Formula; Symmetry; Theory; Remark; ΔE_mix vs. I41/amd ThSiO4 and I41/amd HfSiO4 [meV atom⁻¹]
HfThSi2O8; I-4m2, no. 119; HSE03; doubtful: it includes the strain energy of another functional's geometry; 62.92